First-principles data

r2SCAN predicts that a vacancy on the Ga site near the interface of HfO2 and GaAs (110) (IF 2, lower (110) GaAs face against HfO2, depth 1.1 Å in GaAs, NN: 3 As, 1 O) (remark: one site in one model; one charge is only metastable; the defect moves or rebonds away from this site; the same calculation in HSE06 missed its lab check) has an ε(+1/0) − E_VBM, GaAs of -0.36 eV and an ε(0/-1) − E_VBM, GaAs of -0.08 eV.
r2SCAN predicts that an O vacancy with added H near the interface of Al2O3 on GaAs(001) terminated by Ga (0.1 Å into the amorphous Al2O3 from interface 1, the upper cation-terminated (001) face of GaAs against Al2O3) (remark: one site in one model; one charge is only metastable; the same calculation in HSE06 missed its lab check) has an ε(+1/0) − E_VBM, GaAs of 1.27 eV and an ε(+1/-1) − E_VBM, GaAs of 0.90 eV.